Calculated properties

| compound | theory | density of states within about 0.2 eV of the Fermi energy [states/eV per atom] |
|---|---|---|
| rutile-type IrO2 | PBE | 0.511 |